Simulation summary

[r²SCAN+rVV10] Ta-Ni compound TaNi3 (#194), neutral antisite Ta on the Ni sublattice (Ta_Ni), supercell of 24 atoms, under nickel-rich conditions: defect formation energy = 3.25 eV
[SevenNet-l3i5 (machine-learned potential)] tantalum niobium molybdenum sulfide TaNb2MoS8 (#25), neutral vacancy on the S sublattice (V_S) (site 2 of 4), 24 atoms per supercell, pure elements as reference (remark: doubtful: it includes the strain energy of another functional's geometry): defect formation energy = 1.95 eV
[DFT-PBEsol] Hf-Zr-V compound HfZrV4 (#216), neutral antisite Hf on the vanadium sublattice (Hf_V), 24 atoms per supercell, pure elements as reference: defect formation energy = 0.66 eV
[DFT-PBEsol] Ba-Pt-Al compound BaPtAl6 (#123), neutral antisite Al on the Pt sublattice (Al_Pt), 32 atoms per supercell, pure elements as reference: defect formation energy = 2.94 eV
[r²SCAN+rVV10+SOC] Y3Pd2In3 (P31m), neutral Y-on-In antisite, 24-atom cell, from the pure elements: defect formation energy = 0.90 eV
[DFT (LDA)] Mo-Fe-Rh compound MoFeRh14 (#123), neutral antisite Fe on the Rh sublattice (Fe_Rh) (site 4 of 5), 32 atoms per supercell, pure elements as reference (remark: doubtful: it includes the strain energy of another functional's geometry): defect formation energy = 0.41 eV
[DFT-HSE06] beryllium cadmium zinc telluride BeCd2Zn5Te8 (#160), neutral vacancy on the Te sublattice (V_Te) (site 3 of 8), 48 atoms per supercell, pure elements as reference: defect formation energy = 3.05 eV
[AM05] Sn2Si4C3Ge3 (#6), neutral vacancy on the Ge sublattice (V_Ge) (site 2 of 3), 24 atoms per supercell, pure elements as reference (remark: doubtful: it includes the strain energy of another functional's geometry): defect formation energy = 0.39 eV
[DFT (LDA)] hafnium tantalum vanadium carbide HfTaVC2 (#160), neutral antisite Ta on the Hf sublattice (Ta_Hf), 35 atoms per supercell, pure elements as reference (remark: doubtful: it includes the strain energy of another functional's geometry): defect formation energy = 0.15 eV
[r²SCAN+D3(BJ)-ATM] francium zinc telluride Fr2ZnTe2 (#15), neutral vacancy on the Zn sublattice (V_Zn), 30 atoms per supercell, pure elements as reference (remark: doubtful: it includes the strain energy of another functional's geometry): defect formation energy = 2.73 eV
[r²SCAN+D4] potassium lithium arsenide K2LiAs (#63), neutral vacancy on the K sublattice (V_K), 32 atoms per supercell, pure elements as reference: defect formation energy = 1.65 eV
[MACE-MPA-0 (machine-learned potential)] MoRhPt (I4mm), neutral Rh-on-Pt antisite, 27-atom cell, from the pure elements: defect formation energy = 0.30 eV
[PET-MAD-S 1.6 (machine-learned potential)] Zr-Nb-Mo-Ir compound ZrNbMoIr (#216), neutral antisite Nb on the Zr sublattice (Nb_Zr), 32 atoms per supercell, pure elements as reference: defect formation energy = 0.40 eV
[SevenNet-l3i5 (machine-learned potential)] chromium gold gallium carbide Cr4AuGaC2 (#187), neutral vacancy on the C sublattice (V_C), 32 atoms per supercell, pure elements as reference: defect formation energy = 1.22 eV
[rVV10] niobium titanium molybdenum sulfide NbTi2Mo2S10 (#8), neutral vacancy on the S sublattice (V_S) (site 4 of 10), 30 atoms per supercell, pure elements as reference: defect formation energy = 2.16 eV
[PET-OMat-S (machine-learned potential)] scandium nitride Sc3N2 (#164), neutral vacancy on the Sc sublattice (V_Sc) (3-fold site), supercell of 35 atoms, under scandium-rich conditions: defect formation energy = 2.90 eV
[DFT-HSE06] cesium potassium oxide CsKO (#12), neutral antisite K on the Cs sublattice (K_Cs), 36 atoms per supercell, pure elements as reference (remark: doubtful: it includes the strain energy of another functional's geometry): defect formation energy = 0.00 eV
[DFT-HSE06] barium titanium nitride BaTiN2 (#129), neutral H in an interstitial position (H_i), 32 atoms per supercell, pure elements as reference (remark: doubtful: it includes the strain energy of another functional's geometry): defect formation energy = 0.96 eV
[MACE-MPA-0 (machine-learned potential)] Sr3SeTe2 (#164), neutral vacancy on the Se sublattice (V_Se), 24 atoms per supercell, pure elements as reference: defect formation energy = 4.65 eV
[DFT-PBEsol] Cu4MnSi2S7 (#1), neutral vacancy on the S sublattice (V_S) (site 4 of 4), 28 atoms per supercell, pure elements as reference: defect formation energy = 2.64 eV
[DFT (LDA)] Mg-Sn compound Mg5Sn2 (#15), neutral vacancy on the Mg sublattice (V_Mg) (11-fold site), supercell of 28 atoms, under magnesium-rich conditions (remark: doubtful: it includes the strain energy of another functional's geometry): defect formation energy = 0.32 eV
[BEEF-vdW] titanium tantalum aluminum carbide TiTa5Al2C4 (#164), neutral antisite Ta on the Al sublattice (Ta_Al), 48 atoms per supercell, pure elements as reference (remark: doubtful: it includes the strain energy of another functional's geometry): defect formation energy = 1.39 eV
[PET-OMAD-S (machine-learned potential)] indium gallium aluminum antimonide In3GaAl2Sb6 (#3), neutral vacancy on the In sublattice (V_In) (site 2 of 2), 24 atoms per supercell, pure elements as reference: defect formation energy = 2.21 eV
[DFT-r2SCAN] LiYMo3O8 (P3m1), neutral O vacancy (next to 1 Li), 26-atom cell, from the pure elements: defect formation energy = 5.64 eV
[MACE-MPA-0 (machine-learned potential)] strontium iridium aluminum germanide Sr2Ir4AlGe3 (#115), neutral vacancy on the Ge sublattice (V_Ge) (4-fold site), 30 atoms per supercell, pure elements as reference: defect formation energy = 2.61 eV
[rVV10] Sn2S3Te (#156), neutral vacancy on the S sublattice (V_S) (site 5 of 6), 48 atoms per supercell, pure elements as reference: defect formation energy = 1.41 eV
[DFT-r2SCAN] Mg3Sc6O (R-3m), neutral Sc vacancy (site 2 of 2), 40-atom cell, from the pure elements: defect formation energy = 1.28 eV
[MACE-MPA-0 (machine-learned potential)] tantalum niobium carbide Ta5NbC6 (#164), neutral antisite Ta on the Nb sublattice (Ta_Nb), 48 atoms per supercell, pure elements as reference: defect formation energy = -0.16 eV
[DFT-HSE06] half-Heusler YPdBi, neutral vacancy on the Bi sublattice (V_Bi), 24 atoms per supercell, pure elements as reference (remark: doubtful: it includes the strain energy of another functional's geometry): defect formation energy = 3.99 eV
[PET-MAD-S 1.6 (machine-learned potential)] Pd5CuSn2 (Pbam), neutral Pd vacancy (site 1 of 3), 32-atom cell, from the pure elements: defect formation energy = 1.20 eV
[optPBE-vdW] Ta-Sn compound TaSn2 (#140), neutral antisite Sn on the Ta sublattice (Sn_Ta), supercell of 24 atoms, under tin-rich conditions (remark: doubtful: it includes the strain energy of another functional's geometry): defect formation energy = 0.97 eV
[DFT-HSE06] Y-Sc-In compound Y3ScIn4 (#123), neutral antisite In on the Y sublattice (In_Y) (8-fold site), 32 atoms per supercell, pure elements as reference (remark: doubtful: it includes the strain energy of another functional's geometry): defect formation energy = 1.16 eV